Calculations on the etch step (*O)3Si(CH3) + HF(g) + H2O(g) → (*O)3SiF + CH4(g) + H2O(g) (HF replacing CH3, with H2O as the proton's relay) on (101) α-cristobalite SiO2 bearing 4.9 CH3 groups bonded to Si per nm² (1.63 nm² cell) with r²SCAN+rVV10 yield a Si-F distance at the transition state (a bond that the reaction forms) of 1.75 Å, a O-H distance at the transition state (a bond that the reaction forms) of 0.99 Å, a C-H distance at the transition state (a bond that the reaction forms) of 1.45 Å, a scissile F–H bond length in the transition structure of 1.76 Å, a scissile O–H bond length in the transition structure of 1.19 Å and a scissile Si–C bond length in the transition structure of 2.03 Å.
With HSE06 on r²SCAN geometries, we obtain for an O atom (bonded to 3 Ga; 3.90 Å from the defect) at interstitial H (charge -1; as a hydroxyl; nearest metals Zn at 2.4 Å, Ga at 2.4 Å, Zn at 2.4 Å, Zn at 2.6 Å and Ga at 3.2 Å) in a-GaZnO (Ga:Zn = 1:1) (remark: such values missed their lab check; a learned potential made the glass; metals trap two of the electrons; includes a lasting rearrangement of the glass) a ¹⁷O QCC (C_Q) of 5.49 MHz.
With HSE06-D3(BJ), we obtain for the band of the Mo-O stretch of O bonded to two Al and Mo (mixed with the skeletal bend at Al bonded to six O; one mode per cell) at the reacting site after the step MoF6 → MoF5* + F* on bare α-Al2O3(0001) (1.4 nm² cell) (remark: the product may have lower forms) a mean bond distance of the stretching bonds of 1.782 Å.
With r²SCAN with a full core hole, we obtain for an O atom (neighbours Ga at 1.84 Å (which has 5 O), Ga at 1.85 Å (5 O), In at 2.17 Å (6 O)) in a-InGaO (In:Ga = 1:2) (defect-free, quenched sample 6, 1 eV broadening, energy scale calibrated to ZnO's measured peak) (remark: such values missed their lab check; a learned potential made the glass) a photon energy at which the O K-edge absorption cross section first reaches 0.25 Mb of 532.37 eV, a center of gravity of the O K-edge absorption from 528 to 548 eV of 538.93 eV, an energy position of peak 1 of 4 in the O K-edge X-ray absorption near-edge structure of 534.6 eV, an E_peak (O K-edge XAS, 2nd of 4 peaks) of 536.5 eV, an E_peak (O K-edge absorption, peak 3 of 4) of 540.7 eV and a 4th peak energy in O K-XANES (of 4 peaks) of 544.6 eV.
With DFT (PBEsol), we obtain for the band of the skeletal bend at N bonded to two C and two Cu (mixed with the rock of CH3 bonded to N; the higher in wavenumber of 2 such; one mode per cell) at the reacting site after the step SiMe3(NMe2) → SiMe3* + NMe2* on clean Cu(111) (0.9 nm² cell) (remark: not checked against measurements; the product may have lower forms) an integrated IR absorption intensity per cell, polarised along the surface normal of 0.1 km/mol.
With DD-PBE0 on r²SCAN geometries, we obtain for an interstitial Ti solute atom in hydrogen-containing amorphous silicon nitride (SiN:H, 20% H) (charge +3, Fermi level at mid-gap, mean over cells' lowest sites) (remark: not checked against measurements; the glass is a bond-switching model) a solution energy relative to a free Ti atom of -2.54 eV.
With HSE06 on r²SCAN geometries, we obtain for an O atom (bonded to 4 In; 3.29 Å from the defect) at an O vacancy with one H 2.8 Å away (charge -1; as H on metal; the missing O was bonded to 4 In; the metals nearest to the vacant site are In at 1.8 Å, In at 2.1 Å, In at 2.1 Å, In at 2.6 Å and In at 3.7 Å) in glassy In2O3 (remark: such values missed their lab check; a learned potential made the glass; it may ionize in a larger cell; metals trap two of the electrons, and in HSE06 such forms are almost never as stable as charge +1; the sign means little, as η is near 1) a ¹⁷O QCC (C_Q) of 2.69 MHz.
With harmonic transition-state theory on optB88-vdW//rev-vdW-DF2, we obtain for the reaction Co(CH3CH(CH3)NCHCNCH(CH3)CH3)* → Co* + CH3CH(CH3)NCHCNCH(CH3)CH3* on Co/Si-terminated CoSi(100) precovered with 12.8 Si per nm² (1.56 nm² cell) (remark: the same calculation in rev-vdW-DF2 missed its lab check on clean surfaces' barriers; the surface itself rearranges; the layer rearranges into a higher form than its reference, and a lower one may exist; the path may rise further; only an estimate, as no saddle converged) a log10 of the site-normalized backward rate constant in s⁻¹ at unit coverages, 300 °C of 1.2.
Calculations on Al–N bond cleavage in Al(OH)2(H2O)-NHAl(OH)2(H2O) (AlN cluster model) by acetic acid in aqueous solution (3 further explicit waters, etchant at 1 mol/L, a path on which the metal first binds the new group) with ωB97M-V/SMD//B3LYP-D4 (remark: this method missed its lab check; no saddle was found, so a constrained structure stands in for it; includes the metal's uptake of water; the metal may hold too few waters; forms with a further bridge, which can be much lower, were left out) yield a ΔE_elec of the Al–N bond-breaking transition state TS2 vs. separated reactants of -55.6 kJ mol⁻¹.
Calculations on an F atom (bonded to 2 Al of the surface; one of 2 alike) of reacted ClF3 (split into Cl (on Al) and 3 × F (on Al)) on clean Al(111) (coverage 0.91 per nm²) with r²SCAN ΔSCF on r²SCAN+rVV10 geometries (remark: its lab check passed, but had no case like this; other products may be lower) yield a F 1s binding energy (referenced to the Fermi level, calibrated to one measured line) of 685.60 eV.
With PBEsol on r²SCAN geometries, we obtain for cobalt diffusing by the vacancy mechanism in Al3Ni2 (P-3m1) (on Al's site, paired with a vacancy of Al) (remark: not checked against measurements; an upper bound; activation energies built on it missed their lab check) an activation energy for migration within the (001) plane of 1.22 eV, an upper bound on the migration barrier for three-dimensional diffusion of 1.45 eV and an energy of the highest solute–vacancy exchange transition state above the lowest-energy solute–vacancy pair of 1.22 eV.
Calculations on the reaction NiCp2(g) + 1/3 (CH3)2NNH2(g) → Ni(s) + 2 CpH(g) + 2/3 HCN(g) with r²SCAN+rVV10//rev-vdW-DF2 (remark: this method missed its lab check, putting depositions too far uphill) yield a reaction energy (electronic) of 0.60 eV, a free energy change of the reaction at 200 °C, 1 bar of each gas of -0.51 eV, a free energy change of the reaction at 300 °C, 1 bar of each gas of -0.72 eV and a free energy change of the reaction at 400 °C, 1 bar of each gas of -0.92 eV.
Calculations on near-surface outward diffusion of atomic O in the Si-terminated ZrSi2(021) slab (axes c < a < b, the most weakly bound atom of an adsorbed layer of 4.9 O atoms/nm² (3 per cell), with the others left on the surface, from its most stable site up to 2.58 Å deep to that on the surface) with RPBE on rescaled rev-vdW-DF2 geometries (remark: not checked against measurements) yield an Ea (overall, without ZPE) of 0.69 eV.
With HSE06 on r²SCAN geometries, we obtain for a Ga atom (bonded to 5 O; to 4 O without the defect; 2.91 Å from the defect) at interstitial H (charge +1; as a hydroxyl; nearest metals Ga at 2.3 Å, Ga at 2.8 Å, Ga at 2.9 Å, Zn at 2.9 Å and Ga at 3.1 Å) in a-GaZnO (Ga:Zn = 5:1) (remark: such values missed their lab check; a learned potential made the glass) a ⁷¹Ga QCC (C_Q) of 21.4 MHz.
With ωB97M-V/SMD//B3LYP-D4, we obtain for wet-chemical oxidation of the Ge-Ge bond in the germanium model cluster GeH(GeH3)(OH)-GeH3 by aqueous H2O2 containing HCl (3 further explicit waters, etchant at 1 mol/L, its parts already together, multistep oxidation) (remark: this method missed its lab check; ωB97M-V's barriers for Ge and SiGe are far above those from measured etch rates) an electronic part (gas phase) of the Gibbs activation barrier at 25 °C of 134.9 kJ mol⁻¹, a solvation contribution to the Gibbs free energy of activation (implicit solvent, 25 °C) of -62.7 kJ mol⁻¹, a ZPE correction to the activation free energy at 25 °C of -1.0 kJ mol⁻¹, a thermal enthalpy contribution to ΔG‡ at 25 °C of 5.4 kJ mol⁻¹ and an activation entropy term −TΔS‡ at 25 °C of 41.7 kJ mol⁻¹.
With hybrid DFT (HSE06), we obtain for a single oxygen vacancy co-decorated with H and F near the amorphous HfO2/amorphous InGaZnO4 heterointerface (5.7 Å into the amorphous HfO2 from interface 1) (remark: one site in one model; one charge is only metastable; this method missed its lab check) an E(+2/0) − EV, with EV of amorphous InGaZnO4 of 3.72 eV.
With optB86b-vdW on r²SCAN geometries, we obtain for potassium incorporated on the rhodium sublattice (K_Rh) in rhodium aluminide (Pm-3m) (remark: not checked against measurements; may not be converged with the cell's size) a defect formation energy of dissolved K, chemical potentials fixed by bulk K and bulk Rh of 6.62 eV.
With HSE06-D3(BJ)//r²SCAN+rVV10, we obtain for the etch step (*Ge)2GeBr2 + HBr(g) → (*Ge)GeBr3 + *GeH (HBr breaking the Ge-Ge back bond; once the site has reacted with 1 HBr) on Ge(100)-(2×1):Br with one Br per dimer atom (1.28 nm² cell) (remark: r2SCAN+rVV10 missed its lab check on barriers; a higher saddle may lie on the way; includes the strain of a crowded layer) an activation energy from the adsorbed state of 1.70 eV, a barrier height relative to the separated reactants of 1.41 eV, a reverse barrier height of 1.59 eV and a largest energy rise from any state to a later one on the reaction profile (overall barrier) of 1.70 eV.
Calculations on germanium monotelluride (R3m) (polar rhombohedral structure, in tension along [10-1-1], other stresses relaxed) with HSE06 on r²SCAN geometries (remark: on a coarse k-mesh that may miss the band edges) yield an Eg at the highest stress reached with r2SCAN of 0.62 eV.
Calculations on an Al atom (bonded to 3 N of the surface) of reacted AlEt3 (split into Al (on N) and 3 × C2H5 (on Si)) on pristine β-Si3N4(0001) (coverage 0.67 per nm²) with r²SCAN on r²SCAN+rVV10 geometries (remark: the surface is metastable, as it has a lower form; other products may be lower) yield a ground-state QTAIM charge of Al of 2.36 e, a final-state Bader charge of Al, including the core-hole charge of 2.49 e and a Bader electrons gained by the adsorbate upon core-hole creation (overestimates the charge transfer) of 0.71.
With DFT (r2SCAN), we obtain for Be solute in nickel disilicide (Fm-3m) (rich limits set by the pure elements or spontaneous vacancies, ignoring other compounds) (remark: this method missed its lab check; this route is in doubt) a Q (V_Si mechanism, equilibrium, Ni-rich, from the most stable site) of 1.68 eV and an activation energy for Si-vacancy-mediated diffusion at equilibrium under Si-rich conditions, referenced to the most stable site of 1.85 eV.
Calculations on an O atom (neighbours Ga at 1.85 Å (which has 5 O), Ga at 1.87 Å (4 O), In at 2.16 Å (5 O)) in a-InGaO (In:Ga = 1:5) (defect-free, quenched sample 6, 1 eV broadening, energy scale calibrated to ZnO's measured peak) with r²SCAN with a full core hole (remark: not checked against measurements; a learned potential made the glass) yield an O K-edge absorption intensity at the top of peak 1 of 4 (as a cross section) of 1.33 Mb, an O K-edge XAS peak cross-section (peak 2 of 4) of 1.18 Mb, a maximum cross-section of the 3rd of 4 peaks in the O K-edge absorption spectrum of 0.49 Mb and an O K-edge absorption cross section at the 4th of 4 peaks of 0.42 Mb.
With hybrid DFT (HSE06), we obtain for a hydrogen–lanthanum defect pair (H_i–La_Hf) in zircon-type hafnium orthosilicate (charge +1, spin 1/2, about C1 symmetry, nucleus: Hf with 8 O at 2.03 to 2.30 Å, 2.08 Å from the atom with the most spin) (remark: the defect's images may have set the spin's place) a spin density integrated over the atom's Voronoi cell of -0.013 electrons, a p-projected spin magnetization within the atom's PAW sphere of -0.001 electrons and an integrated d spin density inside the atomic PAW sphere of -0.012 electrons.
With harmonic transition-state theory on optB88-vdW//rev-vdW-DF2, we obtain for the reaction Ru(C2H5)Cp(CO)2* → RuCp(CO)2* + C2H5* on Ru(10-15) precovered with 4.1 C2H5 per nm² (1.69 nm² cell) (remark: the same calculation in rev-vdW-DF2 missed its lab check on clean surfaces' barriers; any barrier to entering the layer is left out; may be too fast, as any rise to the separated fragments isn't counted) a log10 of the unblocked reaction probability per gas-surface encounter at 300 °C (no blocking by the layer) of 0.0.